First-principles data

crystal; symmetry; method; result
Li₃Bi₂PuSe₆; C2/m; r2SCAN; volume 24.4 Å³ per atom
SrPdAg₄; F-43m; r2SCAN; formation energy -0.17 eV per atom
Na6Cl5F; C2/m; r2SCAN; r2SCAN gap without the coupling 5.69 eV
Bi2ZrO5; Pnma; r2SCAN; "electron mass (along b) 0.31 m_e; electron mass (along a) 0.42 m_e; electron mass (along c) 0.91 m_e"